At the MS2 level, Cu3VSSe3 (#160) shows a calculated band gap of 1.06 eV.